Simulation summary

* bare α-Al2O3(0001), Si atom (in C4H12NSi; bonded to 2 C and N, and to O of the surface) of reacted SiMe2(NMe2)2 (split into C4H12NSi (on Al and O) and C2H6N (on Al)), coverage 0.73 per nm²: r²SCAN ΔSCF on r²SCAN+rVV10 geometries (remark: its lab check passed, but had no case like this; other products may be lower) E_B(Si 2p3/2) (adsorbate-free surface E_vac = 0, calibrated to one experimental line) 106.68 eV
* (2×1)-reconstructed Si(100) surface with each dimer atom capped by one H, Si atom (in C4H12NSi; bonded to 2 H and N, and to Si of the surface) of the adsorbed product of the step Si-H* + SiH2(NEt2)2 → Si-SiH2(NEt2)* + HNEt2, adsorption density 0.85 nm⁻²: r²SCAN ΔSCF on r²SCAN+rVV10 geometries (remark: its lab check passed, but had no case like this; the product may have lower forms) E_B(Si 2p3/2) (adsorbate-free surface E_vac = 0, calibrated to one experimental line) 104.92 eV, E_B(Si 2p3/2) − E_B(substrate Si 2p3/2) 1.07 eV, ΔBE_initial(Si 2p3/2) vs. substrate peak -0.03 eV, final-state term of ΔE_B(Si 2p3/2) relative to the substrate peak 1.10 eV
* bare C54-TiSi2(001), surface Si atom (bonded to Si and 4 Ti, and to C of the adsorbate; level with the adsorbate-free surface's top heavy atom) beside reacted hexafluorobutadiene (split into C4F3 (on Si and Ti) and 3 × F (on Ti)), coverage 0.64 per nm²: r²SCAN ΔSCF on r²SCAN+rVV10 geometries (remark: its lab check passed, but had no case like this; the thin slab distorts; the surface is metastable, as it has a lower form; other products may be lower) binding energy E_b of the silicon 2p3/2 level with respect to the Fermi energy after calibration to one experimental line 99.40 eV, E_B(Si 2p3/2) − E_B(substrate Si 2p3/2) 0.43 eV, ΔBE_initial(Si 2p3/2) vs. substrate peak 0.38 eV, final-state term of ΔE_B(Si 2p3/2) relative to the substrate peak 0.05 eV
* adsorbate-free (111) surface of CoSi2 with Si/Co/Si as its top three atomic layers, surface Si atom (bonded to 3 Co and 3 Si, and to C of the adsorbate; level with the adsorbate-free surface's top heavy atom) beside reacted ZnEt2 (split into C2H5Zn (on Co and Si) and C2H5 (on Si)), adsorption density 0.91 nm⁻²: r²SCAN ΔSCF on r²SCAN+rVV10 geometries (remark: its lab check passed, but had no case like this; other products may be lower) binding energy E_b of the silicon 2p3/2 level with respect to the Fermi energy after calibration to one experimental line 98.93 eV, E_B(Si 2p3/2) − E_B(substrate Si 2p3/2) -0.46 eV, ΔBE_initial(Si 2p3/2) vs. substrate peak -0.45 eV, final-state term of ΔE_B(Si 2p3/2) relative to the substrate peak -0.01 eV
* SiO2(101) (α-cristobalite, single SiOH: 4.9 nm⁻²), Si atom (in H4NSi; bonded to 2 H and N, and to O of the surface) of the adsorbed product of the step O-SiH2(NEt2)* + NH3 → O-SiH2(NH2)* + HNEt2 (earlier: SiH2(NEt2)2 binds at O-H and loses NEt2 as HNEt2), adsorption density 0.61 nm⁻²: r²SCAN ΔSCF on r²SCAN+rVV10 geometries (remark: its lab check passed, but had no case like this; the product may have lower forms) E_B(Si 2p3/2) (adsorbate-free surface E_vac = 0, calibrated to one experimental line) 107.68 eV, E_B(Si 2p3/2) − E_B(substrate Si 2p3/2) -0.96 eV, ΔBE_initial(Si 2p3/2) vs. substrate peak -1.03 eV, final-state term of ΔE_B(Si 2p3/2) relative to the substrate peak 0.07 eV
* bare (0001) β-Si3N4, surface Si atom (bonded to 3 N, and to Cl of the adsorbate; 0.3 Å below the adsorbate-free surface's top heavy atom) beside intact adsorbed AlMe2Cl, adsorption density 0.67 nm⁻²: HSE06 ΔSCF on r²SCAN+rVV10 geometries (remark: its lab check passed, but had no case like this; the surface is metastable, as it has a lower form; at best metastable, as a reacted form is lower) E_B(Si 2p3/2) (adsorbate-free surface E_vac = 0, calibrated to one experimental line) 108.28 eV, E_B(Si 2p3/2) − E_B(substrate Si 2p3/2) 1.47 eV
* pristine ruthenium (0001) substrate, Si atom (in ClSi; bonded to Cl, and to 3 Ru of the surface) of reacted SiCl2 (split into ClSi (on Ru) and Cl (on Ru)), adsorption density 0.99 nm⁻²: RPBE ΔSCF on r²SCAN+rVV10 geometries (remark: its lab check passed, but had no case like this; other products may be lower) binding energy E_b of the silicon 2p3/2 level with respect to the Fermi energy after calibration to one experimental line 99.39 eV
* amorphous InGaZnO4 bearing 6.9 OH groups per square nanometer, Si atom (bonded to H and 3 Cl, and to O of the surface) of intact adsorbed SiHCl3, adsorption density 0.86 nm⁻²: PBEsol ΔSCF on r²SCAN+rVV10 geometries (remark: its lab check passed, but had no case like this; one small patch, and a learned potential made the glass; the surface is metastable, as it has a lower form; at best metastable, as a reacted form is lower; a bond of the surface opens) E_B(Si 2p3/2) (adsorbate-free surface E_vac = 0, calibrated to one experimental line) 107.03 eV
* pristine molybdenum (110) substrate, Si atom (in C3H7Si; bonded to C, and to 4 Mo of the surface) of reacted Si(nPr)Cl3 (split into C3H7Si (on Mo) and 3 × Cl (on Mo)), adsorption density 0.89 nm⁻²: r²SCAN ΔSCF on r²SCAN+rVV10 geometries (remark: its lab check passed, but had no case like this; other products may be lower) binding energy E_b of the silicon 2p3/2 level with respect to the Fermi energy after calibration to one experimental line 98.52 eV
* Si0.5Ge0.5(100)-(2×1), with one H on each dimer atom, surface Si atom (bonded to H and 2 Ge, and to O of the adsorbate; 0.3 Å above the adsorbate-free surface's top heavy atom) beside adsorbed atomic O, coverage 0.82 per nm²: HSE06 ΔSCF on r²SCAN+rVV10 geometries (remark: one random arrangement of the alloy; a bond of the surface opens) E_B(Si 2p3/2) (adsorbate-free surface E_vac = 0, calibrated to one experimental line) 105.07 eV, E_B(Si 2p3/2) − E_B(substrate Si 2p3/2) 1.06 eV
* pristine NiSi(010) in the Pnma setting with b as the smallest lattice parameter, surface Si atom (bonded to H, 4 Ni and Si; 0.1 Å above the adsorbate-free surface's top heavy atom; one of 2 alike) beside reacted AlH3(NMe3) (split into C3H11AlN (on Ni and Si) and H (on Si)), adsorption density 0.89 nm⁻²: RPBE ΔSCF on r²SCAN+rVV10 geometries (remark: its lab check passed, but had no case like this; the thin slab distorts; the surface is metastable, as it has a lower form; other products may be lower) binding energy E_b of the silicon 2p3/2 level with respect to the Fermi energy after calibration to one experimental line 99.51 eV, E_B(Si 2p3/2) − E_B(substrate Si 2p3/2) -0.17 eV
* (111) face of TiN with a full O adlayer, one-third H-capped, occupying the positions of the missing next N layer, Si atom (in C7H18NSi, which has no bond to the surface; bonded to N and 3 C) of reacted trimethyl(pyrrolidino)silane (turned into C7H18NSi (with H from the slab, with no bond to the surface)), adsorption density 1.08 nm⁻²: r²SCAN ΔSCF on r²SCAN+rVV10 geometries (remark: its lab check passed, but had no case like this; an idealized termination; other products may be lower; the hole is probably overscreened in this small cell; a charge-transfer final state, so the main line may lie higher) binding energy E_b of the silicon 2p3/2 level with respect to the Fermi energy after calibration to one experimental line 103.01 eV
* clean RuAl(110), Si atom (in C2H6Si; bonded to 2 C, and to 2 Ru of the surface) of reacted SiHMe3 (split into C2H6Si (on Ru), H (on Ru) and CH3 (on Ru)), adsorption density 1.00 nm⁻²: RPBE ΔSCF on r²SCAN+rVV10 geometries (remark: its lab check passed, but had no case like this; other products may be lower) binding energy E_b of the silicon 2p3/2 level with respect to the Fermi energy after calibration to one experimental line 99.41 eV